Computed values

formula, symmetry, functional, computed Eg [eV]
InAuTe2, "I-42m, No. 121", HSE06, 1.8
MgCN2, "R-3m, No. 166", HSE06, 5.1
Sc4InC2As, P-6m2, r2SCAN, 0.0
CaRhSn3, I4mm, r2SCAN, 0.0